crystal  space group  system  functional  remark  result
ordered Sn0.4Ge0.6  No. 160  -  r²SCAN+SOC  -  atomic volume 28 Å³ per atom
BaCu2Al  No. 166  under uniaxial strain of +2.25% in the [0001] direction, other dimensions fixed  PBEsol  -  N(E) within ~0.2 eV of E_F 0.513 states/eV per atom; mean carrier speed at the Fermi energy 5.714 10⁵ m/s; E_strained − E_unstrained 2.543 meV atom⁻¹; tension-positive uniaxial stress 1.715 GPa
ZnTiTa  P4/nmm  -  AM05  -  N(E) within ~0.2 eV of E_F 0.756 states/eV per atom
Y2S2Se  No. 71  -  LDA  -  bulk modulus B_0 58 GPa
Sc2AgP2O  No. 12  -  PBEsol  -  atomic volume 16 Å³ per atom
Sc2InN3  No. 71  at a pressure of 10 GPa  BEEF-vdW  -  atomic volume 12 Å³ per atom
Zr2In  No. 194  -  vdW-DF-C09  -  N(E) within ~0.2 eV of E_F 1.082 states/eV per atom
Al2NP  No. 31  at a pressure of 12 GPa  r²SCAN  -  largest Al–ligand distance in the first coordination shell 1.946 Å; ΔV/V -8.097 %
InGa2PAs2  Imm2  -  HSE06  -  calculated minimum direct band gap 1.091 eV
Cd2YSbO6  No. 146  -  MACE-MPA-0 (machine-learned potential)  -  c44 62.10 GPa; Poisson's ratio (Voigt–Reuss–Hill average) 0.315; polycrystalline longitudinal sound velocity 5.806 km/s; isotropic aggregate V_S 3.019 km/s; Debye temperature from elastic constants 421.1 K
ScRhZn2  No. 139  -  HSE06  -  calculated E_g 0.0 eV
Al2S2Se  Cc  -  r²SCAN  -  harmonic average of the effective mass of holes over crystal directions 1.645 m₀
BaAg2TiF8  No. 10  at a pressure of 2 GPa  HSE06  -  calculated minimum direct band gap 3.695 eV
Fr2Au6Se3S  No. 8  -  RS-DDH  -  calculated minimum direct band gap 2.689 eV
InAl2P2As  No. 156  biaxial ε_∥ = +1.5%, (10-10) plane  r²SCAN  without LO-TO splitting  highest phonon wavenumber at q = 0 (without LO–TO splitting) 413 1/cm
Sc2Pd2HgAu  No. 38  -  r²SCAN  without LO-TO splitting  highest phonon wavenumber at q = 0 (without LO–TO splitting) 241 1/cm